Computed values

MoOCl2 adsorbed on Mo(110) by detailed balance with unit sticking on rev-vdW-DF2 (remark: this method missed its lab check on binding energies; some starts fell apart, so it may be short-lived) → log10(kd/s⁻¹) for desorption at 200 °C -34.7, log10(kd/s⁻¹) for desorption at 300 °C -25.4, log10(kd/s⁻¹) for desorption at 400 °C -18.9